Calculated properties

When a W atom (in F5W; bonded to 5 F, and to Co of the surface) of reacted WF6 (split into F5W (on Co and Si) and F (on Si)) on (111)-oriented CoSi2 with a bare surface ending in the atomic planes Si, Co, Si (areal coverage of 0.91 per square nanometer) is calculated with r2SCAN+rVV10 (remark: other products may be lower), the length of the shortest tungsten–fluorine bond is 1.83 Å, the max. W-F bond distance is 2.32 Å, the interatomic distance of the W-Co bond (adsorbate to substrate) is 2.27 Å and the height above the topmost non-hydrogen atom of the adsorbate-free surface is 2.0 Å.